Computed values

Formula & Case & Theory & Remark & Reaction energy (each species adsorbed separately) [eV] \\
\hline
hydrogen abstraction from H2O* by acac*, yielding OH* and Hacac*, on Ir(100) & Hacac: acetylacetone (enol), acac: acetylacetonate & rev-vdW-DF2 & not checked against measurements & -0.32 \\
scission of surface-bound CHCHCH into surface-bound C2H2 and CH on Rh(100) & - & RPBE//rev-vdW-DF2 & not checked against measurements & -0.64 \\